First-principles data

- monoclinic WMo3S2Se6 [Pm], neutral molybdenum-site vacancy (site 3 of 3), 24-atom supercell, elemental reference states: rVV10 (remark: doubtful: the cell, or its vacuum, may be too small for this result) defect formation enthalpy ΔH_f 4.77 eV
- orthorhombic ordered Si0.5Ge0.2Sn0.3 [Imm2], neutral germanium-site vacancy (next to 4 Sn), 30-atom supercell, elemental reference states: HSE06 (remark: doubtful: it includes the strain energy of another functional's geometry) defect formation enthalpy ΔH_f 1.67 eV
- cubic LiZrNiIn intermetallic [F-43m], neutral nickel-site vacancy, 32-atom supercell, elemental reference states: SOGGA defect formation enthalpy ΔH_f 2.68 eV
- monoclinic rubidium potassium copper arsenide (RbK3Cu2As2) [Pm], neutral rubidium-site vacancy, 32-atom supercell, elemental reference states: PET-OMat-S (machine-learned potential) defect formation enthalpy ΔH_f 0.59 eV
- monoclinic V2Pt2SSe7 [Pm], neutral selenium-site vacancy (site 1 of 7), 24-atom supercell, elemental reference states: PET-OMat-S (machine-learned potential) (remark: doubtful: it includes the strain energy of another functional's geometry) defect formation enthalpy ΔH_f 0.98 eV
- rhombohedral Ti5Al2CN2 [R-3m], neutral titanium-site vacancy (next to 3 C), 40-atom supercell, elemental reference states: HSE06 (remark: doubtful: it includes the strain energy of another functional's geometry) defect formation enthalpy ΔH_f 6.10 eV
- hexagonal ordered Ti5Ge1.5Si1.5 [P-62m], neutral germanium-site vacancy, 32-atom supercell, elemental reference states: PET-OMat-S (machine-learned potential) defect formation enthalpy ΔH_f 3.62 eV
- CaMg8Cu4 [C2/m], neutral Cu vacancy, 26-atom cell, from the pure elements: TM (remark: doubtful: it includes the strain energy of another functional's geometry) defect formation enthalpy ΔH_f 1.08 eV
- rhombohedral LiSbS2 [R-3], neutral sulfur-site vacancy (5-fold site), 48-atom supercell, elemental reference states: PET-MAD-S 1.6 (machine-learned potential) defect formation enthalpy ΔH_f 1.76 eV
- monoclinic Mg5Ag5Zn2 intermetallic [C2/m], neutral silver-site vacancy (13-fold site), 36-atom supercell, elemental reference states: SG4 (remark: doubtful: it includes the strain energy of another functional's geometry) defect formation enthalpy ΔH_f 1.06 eV
- monoclinic Mg2Cd4Se3Te3 [Cm], neutral magnesium-site vacancy (next to 3 Se and 1 Te), 36-atom supercell, elemental reference states: AM05 (remark: doubtful: it includes the strain energy of another functional's geometry) defect formation enthalpy ΔH_f 4.00 eV
- CaMg2Rh [Pnma], neutral Mg-on-Ca antisite, 32-atom cell, from the pure elements: PET-OMat-S (machine-learned potential) defect formation enthalpy ΔH_f 0.38 eV
- trigonal La6NiSn2 intermetallic [P31m], neutral tin-site vacancy, 27-atom supercell, elemental reference states: HSE06 (remark: doubtful: it includes the strain energy of another functional's geometry) defect formation enthalpy ΔH_f 2.96 eV
- orthorhombic strontium platinum oxide (SrPtO3) [Cmcm], neutral interstitial hydrogen atom, 30-atom supercell, elemental reference states: LDA (remark: doubtful: it includes the strain energy of another functional's geometry) defect formation enthalpy ΔH_f 0.09 eV
- monoclinic RuCu4Al5 intermetallic [Cm], neutral aluminum-site vacancy (next to 5 Al, 4 Cu and 2 Ru), 30-atom supercell, elemental reference states: PBEsol defect formation enthalpy ΔH_f 2.45 eV
- tetragonal Au2AgCuIn2 intermetallic [P-4m2], neutral interstitial hydrogen atom, 24-atom supercell, elemental reference states: SevenNet-0 (machine-learned potential) (remark: doubtful: it relaxed to a cell whose proportions differ from the given one's by over 8%) defect formation enthalpy ΔH_f 0.59 eV
- hexagonal scandium rhodium boride (ScRh3B4) [P6_3/m], neutral scandium-site vacancy, 32-atom supercell, elemental reference states: PBEsol defect formation enthalpy ΔH_f 4.73 eV
- trigonal SnPt3S4Se4 [P3m1], neutral sulfur-on-platinum antisite (site 2 of 3), 48-atom supercell, elemental reference states: PET-OMat-S (machine-learned potential) (remark: doubtful: it includes the strain energy of another functional's geometry) defect formation enthalpy ΔH_f 2.31 eV
- monoclinic ordered Si0.5Ge0.4Sn0.1 [C2], neutral tin-site vacancy, 40-atom supercell, elemental reference states: MS-PBEl (remark: doubtful: it includes the strain energy of another functional's geometry) defect formation enthalpy ΔH_f 3.56 eV
- orthorhombic BaLaNO [Pmc2_1], neutral interstitial fluorine atom, 32-atom supercell, elemental reference states: TM (remark: doubtful: it includes the strain energy of another functional's geometry) defect formation enthalpy ΔH_f -4.55 eV
- trigonal AlMoCN [P3m1], neutral molybdenum-on-aluminum antisite, 36-atom supercell, elemental reference states: MACE-MPA-0 (machine-learned potential) defect formation enthalpy ΔH_f 2.21 eV
- YCu3Al2 [P6/mmm], neutral Cu vacancy, 36-atom cell, from the pure elements: HSE06 (remark: doubtful: it includes the strain energy of another functional's geometry) defect formation enthalpy ΔH_f 1.51 eV
- HfZrTi2N4 [R-3m], neutral H interstitial, 32-atom cell, from the pure elements: SevenNet-0 (machine-learned potential) defect formation enthalpy ΔH_f 1.11 eV
- orthorhombic rubidium platinum sulfide (Rb2Pt3S4) [Fmmm], neutral platinum-site vacancy (site 2 of 2), 36-atom supercell, elemental reference states: PBEsol defect formation enthalpy ΔH_f 1.73 eV
- monoclinic GeSH2 [Cm], neutral hydrogen-site vacancy (site 1 of 2), 36-atom supercell, elemental reference states: r²SCAN (remark: doubtful: it includes the strain energy of another functional's geometry) defect formation enthalpy ΔH_f 1.20 eV
- monoclinic cadmium zinc oxide (CdZn5O6) [Cm], neutral oxygen-site vacancy (site 6 of 6), 24-atom supercell, elemental reference states: PBEsol+D3(BJ) (remark: doubtful: it includes the strain energy of another functional's geometry) defect formation enthalpy ΔH_f 4.56 eV
- trigonal Y3PdNiCuAl3 [P3], neutral yttrium-site vacancy, 27-atom supercell, elemental reference states: PBEsol defect formation enthalpy ΔH_f 3.49 eV
- K2As3 [Fmmm], neutral K vacancy (8-fold site), 30-atom cell, K-rich: r2SCAN+D4 defect formation enthalpy ΔH_f 2.07 eV
- trigonal Mg6IrPd2 intermetallic [P-3m1], neutral magnesium-site vacancy (next to 1 Ir, 3 Mg and 3 Pd), 36-atom supercell, elemental reference states: r²SCAN defect formation enthalpy ΔH_f 0.76 eV
- TiRhP [P31m], neutral Ti-on-Rh antisite, 27-atom cell, from the pure elements: PBEsol defect formation enthalpy ΔH_f 0.22 eV
- H2MnAsO5 [C2/c], neutral As vacancy, 36-atom cell, from the pure elements: LDA (remark: not the ground state; doubtful: it includes the strain energy of another functional's geometry) defect formation enthalpy ΔH_f 7.69 eV
- triclinic Sr3Zn3Al intermetallic [P-1], neutral zinc-site vacancy (next to 2 Zn), 28-atom supercell, elemental reference states: rev-vdW-DF2 (remark: doubtful: it includes the strain energy of another functional's geometry) defect formation enthalpy ΔH_f 0.75 eV